Calculated properties

Formula & Symmetry & Functional & Remark & Relative energy vs. the P21/c polymorph [meV per atom] \\
\hline
Cl & Cmce & LDA & doubtful: it includes the strain energy of another functional's geometry & -6.36 \\
platinum(IV) selenide (PtSe2) & P63/mmc & SCAN & doubtful: it includes the strain energy of another functional's geometry & 345.0 \\
gold monosulfide (AuS) & Fm-3m & LDA & doubtful & 83.22 \\